compound  system  functional  remark  standard deviation over atoms of the initial-state N 1s shift [eV]
TiN(001)/m-ZrO2(010)/TiN(001) (+5.5 O/nm²)  mean line of the regular N atoms inside the electrode in a stack  PBEsol on r²SCAN geometries  one small model of the interface  0.03
polar-oriented GaN with Si3N4 overlayers  mean line of the regular N atoms inside the amorphous Si3N4 in a stack  PBEsol on HSE06 geometries  one small model of the interface  0.32